r²SCAN gives trigonal AlIr₂ReY₄CaH₂₄ in P3m1 an energy of formation of -0.53 eV per atom.

r2SCAN+D4 gives trigonal Al₂BiTe₃ in P-3m1 an energy of formation of -0.38 eV per atom.

r²SCAN predicts that tetragonal Mo₃V₂H in I-4m2 has an energy of formation of -0.12 eV per atom.

r2SCANh predicts that tetragonal BeCuO₂ in P4₂/mmc has an energy of formation of -1.88 eV per atom.

r²SCAN gives tetragonal Ni₃DyLaP₃O in P4/nmm an energy of formation of -1.54 eV per atom.

r²SCAN predicts that tetragonal Nb₄HfN in I4/mmm has an energy of formation of -0.58 eV per atom.

r2SCAN+rVV10 gives tetragonal In₂MgP₄ in I-42d an energy of formation of -0.30 eV per atom.

r2SCAN+U predicts that triclinic Cu₇Ba₅K₇O₁₂ in P-1 has an energy of formation of -1.69 eV per atom.

r2SCAN+rVV10 predicts that tetragonal NbHf₄Te₄ in I4/m has an energy of formation of -0.76 eV per atom.

HSE06 gives orthorhombic Be₂Si₃CN₄ in Cmc2₁ an energy of formation of -1.07 eV per atom.

r²SCAN gives cubic Cu₇RuH₆ in Fm-3m an energy of formation of 0.15 eV per atom.

r²SCAN predicts that rhombohedral perovskite GaLaO₃ has an energy of formation of -2.96 eV per atom.

r²SCAN gives cubic SnSe₂ in Fd-3m an energy of formation of -0.42 eV per atom. In experiments on SnSe2 (P-3m1), the formation enthalpy is -124.7 kJ/mol (298 K).

r²SCAN gives monoclinic Mo₃Gd₂O₁₂ in C2/c an energy of formation of -2.70 eV per atom.

r²SCAN gives rhombohedral ScYLiNaSeS₃ in R3m an energy of formation of -2.02 eV per atom.

r²SCAN gives tetragonal TiZnNa₂S₄ in I-4 an energy of formation of -1.32 eV per atom.

vdW-DF-cx gives Re2SeS3 in P-1 an energy of formation of -0.57 eV per atom.

r²SCAN predicts that cubic Ni₇O₈ in Fm-3m has an energy of formation of -1.16 eV per atom.

r²SCAN predicts that orthorhombic Sn₄CdPr₂ in Pnma has an energy of formation of -0.55 eV per atom.

GGA-PBEsol predicts that tetragonal YGe₂ in I4₁/amd has an energy of formation of -0.60 eV per atom.

r2SCAN+rVV10 predicts that cubic HfRb₈S₄ in F-43m has an energy of formation of -0.97 eV per atom.

GGA-PBEsol predicts that Y4CON2 in R-3m has an energy of formation of -1.79 eV per atom.

r²SCAN gives SrNb2O4 in Pbcm an energy of formation of -2.89 eV per atom.

r2SCAN+rVV10 predicts that trigonal Bi₆GeTe₉I₂ in P-3m1 has an energy of formation of -0.27 eV per atom.